Relaxed structures from a DFT study of interstitial H at the perfect basal screw dislocation in GaN (P63mc)

They can include metastable forms and reference structures, such as a clean host or a free molecule. Learned potentials proposed many of the starting structures, and made any amorphous part.

The defect in the dipole's cell (Ga288HN288, charge +1), relaxed in r2SCAN:
577
Lattice="16.6421 -15.5336 1.5917 16.5744 15.5336 -1.592 0 0 12.7345" pbc="T T T"
N 23.274 7.412 -0.715
Ga 10.365 8.08 -0.622
N 12.207 7.452 -0.47
Ga 21.436 8.085 -0.523
N 21.44 10.035 -0.501
Ga 12.209 10.668 -0.487
N 21.43 4.848 -0.398
Ga 12.219 5.501 -0.41
N 17.738 7.455 -0.405
Ga 15.896 8.091 -0.396
N 15.9 10.04 -0.403
Ga 17.739 10.678 -0.399
N 15.901 4.864 -0.303
Ga 17.734 5.507 -0.312
N 17.735 12.628 -0.327
Ga 15.897 13.262 -0.305
N 12.201 2.265 -0.173
N 22.979 2.082 -0.063
N 17.699 2.268 -0.097
Ga 15.872 2.914 -0.124
Ga 21.26 2.914 -0.129
Ga 17.738 0.319 0.144
N 15.912 -0.321 0.155
Ga 12.235 0.321 0.189
N 3.863 2.272 0.204
Ga 29.753 2.91 0.164
N 17.759 -2.912 0.344
Ga 15.921 -2.27 0.312
N 21.388 -0.385 0.272
N 25.965 2.256 0.283
N 12.243 -2.912 0.392
N 10.425 -0.321 0.38
Ga 10.41 -2.263 0.531
Ga 21.425 -2.321 0.453
Ga 23.205 0.198 0.468
N 10.406 -5.487 0.645
Ga 7.61 2.904 0.563
N 7.614 4.853 0.614
Ga 26.056 5.496 0.593
Ga 23.303 -4.862 0.673
N 23.285 -2.903 0.661
N 27.011 -5.499 0.944
Ga 6.7 -4.845 0.929
Ga 24.202 8.082 0.858
N 6.69 -2.894 0.959
N 24.224 4.831 0.952
Ga 9.444 5.489 0.97
N 9.431 7.443 0.957
Ga 27.014 -2.273 1.059
Ga 24.225 2.892 1.082
N 20.503 7.454 1.086
Ga 13.134 8.086 1.128
N 13.137 10.036 1.11
Ga 20.505 10.677 1.108
N 28.847 -2.915 1.198
Ga 4.854 -2.27 1.17
N 27.02 -0.32 1.198
N 13.145 4.861 1.207
Ga 20.494 5.512 1.201
N 14.975 7.454 1.197
Ga 18.66 8.093 1.178
N 18.666 10.042 1.184
Ga 14.976 10.673 1.191
Ga 6.644 0.352 1.313
N 9.391 2.25 1.25
N 18.66 4.867 1.287
Ga 14.979 5.504 1.275
N 14.975 12.623 1.272
Ga 18.66 13.264 1.272
N 4.838 -0.321 1.385
N 32.536 -0.321 1.441
Ga 28.844 0.311 1.39
Ga 13.126 2.914 1.412
Ga 1.151 0.324 1.471
N 14.957 2.271 1.484
N 20.395 2.256 1.486
Ga 18.592 2.917 1.488
N 15.004 -13.267 1.705
Ga 18.685 -12.615 1.743
Ga 14.989 0.322 1.73
N 28.81 2.26 1.738
N 13.166 -0.321 1.797
N 18.653 -0.33 1.769
Ga 20.47 0.313 1.805
Ga 4.797 2.925 1.836
N 18.7 -10.665 1.906
Ga 15.024 -10.031 1.907
N 15.002 -2.91 1.918
Ga 18.674 -2.279 1.934
Ga 26.995 2.911 1.879
N 13.186 -10.677 1.963
Ga 20.537 -10.025 1.999
N 15.01 -8.082 1.987
Ga 13.174 -7.442 2.048
Ga 18.693 -7.445 2.011
N 18.69 -5.497 2.009
Ga 15.008 -4.858 1.995
Ga 13.165 -2.268 1.959
Ga 9.442 0.323 1.963
N 6.59 2.241 2.024
N 20.533 -8.077 2.102
N 13.169 -5.497 2.069
Ga 20.53 -4.872 2.093
N 20.511 -2.923 2.053
N 24.277 -0.349 2.103
N 27 4.852 2.14
N 9.466 -8.091 2.209
Ga 9.47 -4.849 2.248
N 9.46 -2.903 2.163
Ga 6.665 5.487 2.196
Ga 24.235 -7.454 2.31
N 24.24 -5.497 2.286
Ga 24.242 -2.295 2.272
N 7.633 -5.5 2.494
Ga 26.081 -4.868 2.525
Ga 7.638 -2.252 2.541
N 23.271 7.439 2.476
N 26.073 -2.915 2.613
N 10.388 4.853 2.603
Ga 23.264 5.493 2.557
Ga 10.366 8.079 2.563
N 12.208 7.451 2.714
Ga 21.431 8.092 2.663
N 21.437 10.041 2.684
Ga 12.212 10.665 2.697
N 3.923 -2.906 2.76
Ga 29.78 -2.277 2.813
N 7.684 -0.311 2.755
Ga 26.056 0.306 2.8
N 23.179 2.218 2.787
Ga 10.375 2.909 2.841
N 21.433 4.866 2.786
Ga 12.219 5.501 2.775
N 17.739 7.457 2.779
Ga 15.897 8.091 2.788
N 15.901 10.04 2.781
Ga 17.74 10.678 2.785
N 15.903 4.865 2.882
Ga 17.736 5.509 2.874
N 17.736 12.628 2.856
Ga 15.898 13.262 2.879
N 2.079 -0.32 3.038
N 29.784 -0.325 2.964
Ga 3.903 0.338 3.025
Ga 31.614 0.317 3.048
N 12.2 2.266 3.013
Ga 21.385 2.913 2.993
N 17.696 2.27 3.099
Ga 15.871 2.916 3.066
N 17.762 -13.263 3.311
Ga 15.936 -12.621 3.31
N 15.912 -0.321 3.342
Ga 17.736 0.322 3.334
Ga 29.763 2.914 3.333
N 21.439 -0.327 3.438
Ga 12.234 0.321 3.374
N 3.864 2.272 3.387
N 15.943 -10.672 3.483
Ga 17.779 -10.028 3.503
N 17.757 -2.908 3.533
Ga 15.919 -2.27 3.497
N 26.011 2.253 3.47
N 21.465 -10.659 3.592
Ga 12.262 -10.028 3.575
N 12.241 -8.081 3.644
N 17.771 -8.079 3.595
Ga 15.934 -7.442 3.579
N 15.929 -5.494 3.589
Ga 17.768 -4.858 3.593
N 12.242 -2.914 3.576
Ga 21.452 -2.283 3.634
N 10.424 -0.32 3.564
Ga 23.248 0.332 3.552
Ga 21.465 -7.449 3.71
N 21.467 -5.497 3.698
Ga 12.244 -4.858 3.666
Ga 10.41 -2.262 3.713
Ga 7.609 2.904 3.747
Ga 10.403 -7.44 3.787
N 10.403 -5.494 3.824
N 23.291 -2.905 3.849
N 7.614 4.853 3.798
Ga 26.067 5.511 3.773
N 23.303 -8.093 3.88
Ga 23.305 -4.862 3.86
Ga 24.207 8.099 4.04
N 27.013 -5.501 4.13
Ga 6.7 -4.846 4.109
N 6.69 -2.894 4.141
Ga 24.245 2.924 4.145
N 24.234 4.862 4.138
N 9.432 7.443 4.141
Ga 27.023 -2.281 4.24
Ga 9.444 5.489 4.154
N 20.503 7.457 4.272
Ga 13.135 8.086 4.313
N 13.139 10.036 4.295
Ga 20.504 10.681 4.292
N 28.855 -2.919 4.381
Ga 4.853 -2.271 4.353
N 27.043 -0.327 4.373
N 9.39 2.251 4.434
N 13.146 4.862 4.391
Ga 20.497 5.51 4.379
N 14.976 7.454 4.381
Ga 18.66 8.094 4.363
N 18.665 10.043 4.369
Ga 14.977 10.673 4.375
Ga 6.643 0.352 4.497
N 18.667 4.868 4.471
Ga 14.98 5.504 4.46
N 14.977 12.623 4.456
Ga 18.658 13.266 4.456
N 4.837 -0.321 4.569
N 32.539 -0.321 4.624
Ga 28.863 0.31 4.57
N 20.466 2.273 4.631
Ga 13.127 2.915 4.597
Ga 1.153 0.325 4.654
N 14.958 2.271 4.672
Ga 18.638 2.917 4.654
N 15.012 -13.267 4.883
Ga 18.686 -12.615 4.925
N 18.68 -0.319 4.946
Ga 14.99 0.323 4.915
N 28.845 2.259 4.914
N 13.167 -0.32 4.982
Ga 20.503 0.333 4.981
Ga 4.795 2.925 5.02
Ga 27.044 2.924 5.027
N 13.188 -10.674 5.138
N 18.701 -10.665 5.088
Ga 15.025 -10.029 5.086
N 15.002 -2.908 5.103
Ga 13.165 -2.267 5.142
Ga 18.685 -2.271 5.114
Ga 9.442 0.324 5.146
Ga 20.537 -10.024 5.182
N 15.01 -8.08 5.169
Ga 13.174 -7.439 5.227
Ga 18.696 -7.441 5.194
N 18.696 -5.491 5.192
Ga 15.008 -4.856 5.178
N 20.525 -2.904 5.226
N 6.589 2.241 5.208
N 20.534 -8.076 5.285
N 13.17 -5.494 5.251
Ga 20.535 -4.859 5.273
N 9.462 -2.899 5.345
N 24.293 -0.313 5.263
N 27.016 4.863 5.315
N 9.469 -8.079 5.394
Ga 9.473 -4.845 5.428
Ga 24.246 -2.267 5.444
Ga 6.664 5.487 5.38
Ga 24.236 -7.453 5.494
N 24.243 -5.496 5.47
N 7.635 -5.487 5.679
Ga 26.081 -4.863 5.708
Ga 7.638 -2.251 5.723
Ga 23.263 5.526 5.721
N 23.272 7.461 5.658
Ga 10.366 8.082 5.747
N 26.073 -2.907 5.794
N 10.388 4.853 5.787
Ga 21.427 8.1 5.847
N 3.922 -2.903 5.944
N 7.684 -0.311 5.938
N 23.185 2.218 5.936
N 12.207 7.452 5.898
N 21.437 10.047 5.868
Ga 12.211 10.667 5.881
Ga 29.783 -2.278 5.998
Ga 26.073 0.3 5.961
Ga 10.374 2.91 6.025
N 21.444 4.879 5.973
Ga 12.219 5.502 5.958
N 17.739 7.456 5.963
Ga 15.898 8.091 5.973
N 15.901 10.04 5.966
Ga 17.739 10.679 5.969
N 17.735 12.629 6.041
N 29.79 -0.326 6.15
N 15.907 4.864 6.065
Ga 17.74 5.507 6.056
Ga 15.896 13.263 6.065
N 2.076 -0.318 6.223
Ga 3.901 0.338 6.209
Ga 31.619 0.317 6.233
N 12.199 2.266 6.197
Ga 15.889 2.914 6.244
Ga 21.399 2.929 6.179
N 17.724 2.273 6.268
N 17.766 -13.263 6.492
Ga 15.942 -12.62 6.49
N 15.923 -0.317 6.522
Ga 17.751 0.325 6.512
Ga 29.786 2.917 6.513
N 21.455 -0.315 6.621
Ga 12.234 0.322 6.557
N 3.862 2.272 6.571
N 26.093 2.26 6.618
N 15.945 -10.671 6.663
Ga 17.781 -10.026 6.685
N 17.763 -2.904 6.711
Ga 15.925 -2.267 6.678
N 10.424 -0.318 6.748
Ga 23.268 0.34 6.733
N 21.465 -10.659 6.775
Ga 12.277 -10.02 6.753
N 12.247 -8.074 6.827
N 17.772 -8.078 6.776
Ga 15.936 -7.44 6.76
N 15.932 -5.492 6.771
Ga 12.247 -4.853 6.848
Ga 17.771 -4.855 6.775
N 12.243 -2.91 6.759
Ga 21.459 -2.273 6.816
Ga 21.466 -7.446 6.891
N 21.47 -5.492 6.877
Ga 10.411 -2.26 6.896
Ga 7.609 2.904 6.93
Ga 26.104 5.547 6.947
Ga 10.412 -7.426 6.964
N 10.406 -5.484 7.006
Ga 23.307 -4.854 7.039
N 23.298 -2.894 7.024
N 7.614 4.853 6.981
N 23.302 -8.092 7.064
Ga 24.391 3.019 7.068
Ga 24.211 8.114 7.223
N 27.012 -5.497 7.313
Ga 6.699 -4.838 7.293
N 6.689 -2.889 7.325
N 24.259 4.899 7.3
Ga 9.443 5.491 7.338
N 9.431 7.444 7.324
Ga 27.022 -2.277 7.422
Ga 4.853 -2.268 7.537
N 20.502 7.46 7.455
Ga 13.134 8.087 7.497
Ga 18.659 8.095 7.546
N 13.136 10.038 7.48
Ga 20.503 10.685 7.476
N 28.854 -2.916 7.565
N 27.042 -0.321 7.552
N 9.39 2.251 7.618
N 13.147 4.862 7.574
Ga 14.981 5.503 7.642
Ga 20.497 5.513 7.565
N 14.975 7.454 7.565
N 18.665 10.044 7.552
Ga 14.975 10.674 7.559
N 14.972 12.624 7.642
Ga 18.658 13.267 7.64
Ga 6.643 0.352 7.681
N 18.669 4.867 7.655
N 4.836 -0.319 7.753
N 32.535 -0.32 7.813
Ga 1.15 0.325 7.841
Ga 28.866 0.309 7.753
N 14.963 2.271 7.846
N 20.484 2.277 7.821
Ga 13.131 2.914 7.777
Ga 18.648 2.916 7.836
N 15.027 -13.268 8.066
Ga 18.684 -12.615 8.11
N 18.687 -0.318 8.127
Ga 14.994 0.323 8.095
N 28.876 2.258 8.092
N 13.17 -0.318 8.163
Ga 20.513 0.332 8.168
Ga 4.795 2.925 8.204
Ga 27.099 2.935 8.2
N 13.196 -10.671 8.319
N 18.7 -10.665 8.272
Ga 15.033 -10.027 8.269
N 15.004 -2.907 8.283
Ga 13.168 -2.265 8.325
Ga 18.688 -2.271 8.295
Ga 9.442 0.324 8.331
Ga 20.537 -10.024 8.365
N 15.014 -8.079 8.352
Ga 13.18 -7.434 8.41
Ga 18.695 -7.442 8.376
N 13.172 -5.491 8.435
N 18.695 -5.493 8.374
Ga 15.011 -4.854 8.361
N 20.526 -2.91 8.4
N 6.588 2.242 8.392
N 20.534 -8.076 8.467
Ga 20.535 -4.862 8.452
N 9.462 -2.895 8.528
N 24.284 -0.304 8.454
N 27.028 4.872 8.491
N 9.478 -8.056 8.575
Ga 9.475 -4.838 8.611
Ga 24.244 -2.264 8.624
Ga 6.664 5.487 8.563
Ga 24.236 -7.451 8.677
N 24.242 -5.493 8.651
N 23.271 7.471 8.832
N 7.638 -5.478 8.863
Ga 26.079 -4.859 8.891
Ga 7.638 -2.25 8.908
Ga 23.251 5.546 8.897
Ga 10.364 8.083 8.93
N 26.071 -2.902 8.977
N 10.388 4.853 8.969
Ga 21.424 8.105 9.029
N 3.921 -2.901 9.129
N 7.684 -0.309 9.123
Ga 26.065 0.301 9.138
Ga 12.219 5.501 9.141
N 12.206 7.453 9.081
N 17.739 7.456 9.146
N 15.9 10.041 9.149
N 21.436 10.049 9.052
Ga 12.207 10.67 9.065
Ga 29.776 -2.275 9.185
Ga 10.376 2.91 9.207
N 15.905 4.864 9.248
N 21.445 4.874 9.156
Ga 17.738 5.507 9.239
Ga 15.897 8.091 9.156
Ga 17.739 10.679 9.153
N 17.734 12.629 9.224
Ga 15.896 13.263 9.248
N 29.775 -0.323 9.343
N 2.076 -0.318 9.408
Ga 3.901 0.338 9.394
Ga 31.608 0.318 9.422
N 23.105 2.153 9.386
N 12.201 2.266 9.377
N 17.716 2.269 9.442
Ga 15.884 2.914 9.422
Ga 21.374 2.923 9.407
N 17.763 -13.263 9.68
Ga 15.937 -12.621 9.682
N 15.921 -0.319 9.704
Ga 12.236 0.321 9.739
Ga 17.749 0.321 9.691
Ga 29.764 2.913 9.721
N 21.432 -0.346 9.811
N 3.862 2.272 9.755
N 26.137 2.257 9.756
N 15.942 -10.672 9.851
Ga 12.291 -10.015 9.938
Ga 17.78 -10.028 9.87
Ga 15.935 -7.441 9.946
N 12.245 -2.909 9.942
N 17.762 -2.908 9.89
Ga 15.924 -2.268 9.861
N 10.425 -0.319 9.931
Ga 23.25 0.294 9.948
N 21.464 -10.659 9.958
N 12.252 -8.071 10.01
N 17.771 -8.08 9.959
N 15.93 -5.493 9.955
Ga 12.251 -4.851 10.033
Ga 17.769 -4.858 9.957
Ga 21.447 -2.292 10
Ga 24.494 3.119 9.996
Ga 21.466 -7.449 10.074
N 21.469 -5.496 10.059
Ga 10.411 -2.261 10.081
Ga 7.609 2.904 10.113
Ga 26.124 5.566 10.133
N 23.303 -8.092 10.246
Ga 10.421 -7.414 10.151
N 10.409 -5.476 10.19
Ga 23.306 -4.855 10.222
N 23.295 -2.895 10.207
N 7.613 4.853 10.165
N 24.278 4.925 10.441
Ga 24.207 8.094 10.416
N 27.009 -5.496 10.496
Ga 6.7 -4.841 10.48
N 6.69 -2.891 10.51
Ga 9.443 5.49 10.521
N 9.43 7.443 10.507
Ga 27.01 -2.268 10.612
N 20.503 7.455 10.638
Ga 4.853 -2.269 10.721
Ga 20.495 5.511 10.748
N 14.975 7.454 10.748
Ga 13.134 8.087 10.679
Ga 18.659 8.094 10.731
N 13.136 10.038 10.661
N 18.666 10.042 10.736
Ga 14.975 10.674 10.742
Ga 20.504 10.68 10.662
N 28.844 -2.912 10.75
N 27.006 -0.31 10.751
N 9.391 2.251 10.801
N 13.146 4.861 10.757
N 18.664 4.865 10.838
Ga 14.979 5.503 10.825
N 14.971 12.624 10.824
Ga 18.659 13.266 10.824
N 4.837 -0.32 10.937
Ga 28.836 0.314 10.946
Ga 6.643 0.352 10.864
N 32.534 -0.321 10.996
Ga 1.149 0.325 11.024
N 14.961 2.271 11.028
N 20.425 2.254 11.017
Ga 13.129 2.914 10.96
Ga 18.61 2.913 11.023
N 15.012 -13.267 11.26
Ga 18.684 -12.615 11.295
N 13.169 -0.319 11.347
N 18.666 -0.329 11.314
Ga 14.992 0.322 11.277
N 28.811 2.264 11.297
Ga 20.491 0.307 11.353
Ga 4.796 2.925 11.387
N 13.189 -10.674 11.512
N 18.699 -10.665 11.457
Ga 15.028 -10.03 11.458
Ga 20.536 -10.025 11.549
N 15.011 -8.081 11.537
Ga 15.01 -4.856 11.546
N 15.004 -2.909 11.467
Ga 13.168 -2.266 11.509
Ga 18.678 -2.28 11.48
Ga 9.442 0.324 11.514
Ga 26.998 2.92 11.46
Ga 13.177 -7.438 11.6
Ga 18.693 -7.447 11.56
N 13.17 -5.493 11.62
N 18.689 -5.498 11.558
Ga 20.53 -4.876 11.635
N 20.513 -2.929 11.583
N 6.59 2.241 11.575
N 20.533 -8.076 11.651
N 9.461 -2.901 11.713
N 24.244 -0.307 11.672
H 23.319 2.075 11.714
N 27.004 4.859 11.689
Ga 6.664 5.487 11.747
N 9.485 -8.047 11.756
N 24.239 -5.495 11.835
Ga 9.474 -4.846 11.8
Ga 24.235 -2.272 11.815
Ga 24.235 -7.453 11.86
N 7.635 -5.492 12.049
Ga 26.077 -4.861 12.076
Ga 7.639 -2.251 12.092
Ga 23.272 5.454 12.104
N 26.063 -2.904 12.164
N 10.388 4.853 12.153
N 3.922 -2.904 12.313
N 7.684 -0.311 12.306
Ga 29.776 -2.274 12.367
Ga 26.024 0.317 12.358
Ga 10.376 2.909 12.391
N 29.774 -0.323 12.52
N 2.078 -0.319 12.59
Ga 3.902 0.338 12.577
Ga 31.606 0.317 12.602
N 17.761 -13.263 12.864
Ga 15.935 -12.622 12.867
N 15.942 -10.673 13.037
N 21.465 -10.659 13.142
Ga 12.273 -10.027 13.131
Ga 17.779 -10.029 13.055
N 17.77 -8.081 13.145
Ga 15.934 -7.443 13.131
N 15.929 -5.495 13.139
Ga 17.768 -4.862 13.142
N 12.245 -8.08 13.196
N 21.464 -5.496 13.247
Ga 12.247 -4.855 13.218
Ga 10.412 -7.429 13.35
Ga 21.464 -7.45 13.259
N 23.302 -8.092 13.43
